Simulation summary

Crystal  Space group  System  Theory  Remark  Result  observed
RaCu2O2  I41/amd  -  r2SCAN meta-GGA  -  bulk elastic modulus 73 GPa  -
BaSr<sub>2</sub>Au<sub>2</sub>  R-3, no. 148  (2-1-16) slab  r2SCAN meta-GGA  -  γ<sub>surf</sub> 0.48 J/m²  -
Ta2Ga5  P4/mbm  -  r2SCAN meta-GGA  -  volume 16.9 Å³ per atom  -
PdPt<sub>8</sub>  I4/mmm, no. 139  (100) slab  r2SCAN meta-GGA  -  γ<sub>surf</sub> 1.90 J/m²  -
zinc-blende GaAs  F-43m  -  r²SCAN+rVV10  -  calculated density 5.34 g/cm³; atomisation energy per atom 3.49 eV/atom  density = 5.3169 g/cm³ (single crystal, 298 K), cohesive energy = 3.26 eV per atom (bulk 3D crystal)
CdPbGeAsP  P1, no. 1  -  HSE06 hybrid DFT  -  ΔE<sub>f</sub> 0.02 eV/atom  -
tin tungstate  Pnna, no. 52  -  HSE06 hybrid DFT  -  calculated band-gap energy 1.92 eV  band gap = 1.7 eV (α, approximate)
bismuth selenochloride  Pnma, no. 62  -  a photodiode's simulation (drift-diffusion, with HSE06's gap and AMSET on r²SCAN's bands)  -  photodiode f<sub>3dB</sub> 1.27 GHz; bandwidth-efficiency product (BEP) 1.27 GHz; photocurrent density at saturation 219.2 A/cm²; QE at 355 nm 100 %  -
GeAsS  P-1  temperature: 300  Boltzmann equation in the hybrid HSE06+D3  -  average κ<sub>L</sub> at 300 K (HSE06, BTE) 8.37 W/(m·K); HSE06 Boltzmann-transport lattice thermal conductivity κ<sub>l</sub> along the poorest-conducting direction at 300 K 2.31 W/(m·K); κ<sub>L</sub> anisotropy (max/min) at 300 K from the HSE06 phonon BTE 6.97; average phonon broadening relative to mode frequency at 300 K from the BTE with the HSE06 hybrid functional 0.85 %; κ<sub>C</sub>/(κ<sub>P</sub> + κ<sub>C</sub>) at 300 K (phonon BTE, HSE06) 0.54 %  -
Fe<sub>6</sub>CoAl  P4/mmm, no. 123  -  r²SCAN, from the optical spectrum  -  Drude plasma frequency 5.51 eV  -
TaVCo<sub>4</sub>  F-43m, no. 216  (111) slab  r2SCAN meta-GGA  -  γ<sub>surf</sub> 2.89 J/m²  -
Hf<sub>2</sub>ZrIrN  Cmcm, no. 63  -  r2SCAN meta-GGA  -  calculated density 13.16 g/cm³; E<sub>compound</sub> − E<sub>competing</sub> phases 8 meV atom⁻¹; atomisation energy per atom 7.36 eV/atom; N(E<sub>F</sub>) 0.42 per eV per atom  -
BaMnPF  P4/nmm, no. 129  -  HSE06 with independent particles  -  ε<sub>∞</sub> (HSE06-IPA) 6.00; HSE06 absorption coefficient at 248 nm 73.68 per μm  -
CaPd4Au8  I4/mmm  -  r2SCAN meta-GGA  -  magnetization M 0.00 μB/atom  -
antifluorite magnesium silicide  -  -  Boltzmann equation in the hybrid HSE06  -  κ<sub>C</sub>/(κ<sub>P</sub> + κ<sub>C</sub>) at 300 K (phonon BTE, HSE06) 1.00 %; κ<sub>L</sub> anisotropy (max/min) at 300 K from the HSE06 phonon BTE 1.00; HSE06 Boltzmann-transport lattice thermal conductivity κ<sub>l</sub> along the poorest-conducting direction at 300 K 11.65 W/(m·K); average phonon broadening relative to mode frequency at 300 K from the BTE with the HSE06 hybrid functional 1.50 %; directionally averaged HSE06 κ<sub>L</sub> at 300 K 11.65 W/(m·K)  thermal conductivity = 8 W/(m K)
Sr<sub>2</sub>Ga<sub>3</sub>Sn  P3m1, no. 156  -  r2SCAN meta-GGA  -  calculated band-gap energy 0.00 eV  -
wolframite nickel tungstate  -  -  Meep, on r²SCAN+U with the gap of HSE06  -  ER of the wire-grid polarizer (WGP) at 248 nm 23.4 dB; wire-grid transmittance T at λ = 248 nm 42 %  -
CoNi<sub>4</sub>Be  P4/mmm, no. 123  (101) slab  r2SCAN meta-GGA  -  γ<sub>surf</sub> 2.57 J/m²  -
rubidium niobate  P4mm, no. 99  -  r2SCAN meta-GGA  -  ΔE<sub>f</sub> -2.72 eV/atom  -
LaMoO<sub>3</sub>  Pnma, no. 62  temperature: 300  Boltzmann equation in r²SCAN+U  without scattering by spins  mean phonon thermal conductivity κ<sub>ph</sub> at 300 K calculated using r2SCAN with a Hubbard U correction 5.20 W/(m·K); κ<sub>lat</sub> along the lowest-conductivity axis (T = 300 K, BTE, r²SCAN+U) 5.02 W/(m·K); κ<sub>L</sub>,max/κ<sub>L</sub>,min at 300 K from the r²SCAN+U phonon BTE 1.08  -
Na<sub>2</sub>GeP<sub>2</sub>  Ibam, no. 72  -  strained cells' stresses (r²SCAN+rVV10)  -  longitudinal modulus used as AMSET input 49 GPa  -
Sr<sub>2</sub>PdGa<sub>3</sub>  P-6m2, no. 187  -  r2SCAN meta-GGA  -  ΔE<sub>f</sub> -0.63 eV/atom  -
CdS  P63mc  temperature: 300  Boltzmann equation in PET-MAD, on a structure that the potential relaxed and DFT didn't  -  coherence fraction κ<sub>C</sub>/κ<sub>L</sub> at 300 K (MLIP, BTE) 0.43 %; proportion of heat-carrying phonon scattering due to 4-phonon interactions at 300 K (Peierls-Boltzmann equation, machine-learning force field) 34.9 %; MLIP-BTE mean free path Λ<sub>50</sub> at 50% thermal conductivity accumulation at 300 K 135.4 nm; κ<sub>ph</sub>(300 K) along a from Boltzmann transport with a machine-learned force field 11.88 W/(m·K); κ<sub>lat</sub> along the b axis at 300 K from the phonon Boltzmann equation with a machine-learned potential 11.88 W/(m·K); lattice contribution to the c-axis thermal conductivity at 300 K from Boltzmann transport theory with a machine learning potential (MLP) 13.31 W/(m·K)  CdS (greenockite, P63mc): thermal conductivity = 14 W/(m K) (in the basal plane), thermal conductivity = 16 W/(m K) (along c)
NiAs<sub>2</sub>O<sub>4</sub>  P4<sub>2</sub>/mbc, no. 135  -  r²SCAN+U  -  ΔE<sub>f</sub> -1.36 eV/atom  -
Fe<sub>8</sub>Ga  I4/mmm, no. 139  -  OFR2  -  ΔE<sub>f</sub> -0.03 eV/atom  -
GeSiS<sub>4</sub>  I-4, no. 82  -  r²SCAN+rVV10 with independent particles and HSE06's gap, at long wavelengths  -  static birefringence Δn (IPA) 0.060; n(0) (IPA) 2.33  -
KSr2TaO5  I4/mcm  -  r2SCAN meta-GGA  -  bulk elastic modulus 53 GPa  -
Zr<sub>6</sub>Tc<sub>5</sub>Au  P-3m1, no. 164  (11-20) slab  r2SCAN meta-GGA  -  vacuum work function 4.23 eV  -
Sc3Bi2Se  P-3m1  -  r²SCAN, from the optical spectrum  -  Drude plasma frequency 3.06 eV  -
Ni<sub>2</sub>Zn<sub>2</sub>Ge  P-3m1, no. 164  wavelength: 555, thickness: 200  PBEsol, from the optical spectrum  -  Drude plasma frequency 6.12 eV  -
LSO  P2<sub>1</sub>/c, no. 14  -  r2SCAN meta-GGA  -  κ<sub>ph</sub>,a (300 K, r2SCAN BTE) 2.96 W/(m·K); κ<sub>L</sub> along b at 300 K (r2SCAN, phonon BTE) 4.35 W/(m·K); κ<sub>L</sub>,c(300 K) from DFT (r2SCAN) + phonon BTE 3.66 W/(m·K); MFP below which phonons contribute 50% of κ<sub>lat</sub> at 300 K (r²SCAN, BTE) 41.3 nm; directionally averaged lattice thermal conductivity κ<sub>l</sub> at 300 K for a monoisotopic composition (Peierls–Boltzmann equation, r2SCAN) 3.60 W/(m·K); r2SCAN BTE 4ph share of heat-carrying phonon scattering at T = 300 K 8.2 %  Lu2SiO5 (monoclinic C, C2/c): thermal conductivity = 5.3 W/(m K) (single crystal); Lu2SiO5 (monoclinic, C2/c): thermal conductivity = 4.9 W/(m K) (single crystal, 303 K, undoped)
PrNi<sub>2</sub>Bi<sub>2</sub>  P4/nmm, no. 129  (111) slab, treated as non-magnetic  r²SCAN+rVV10  -  γ<sub>surf</sub> 0.99 J/m²  -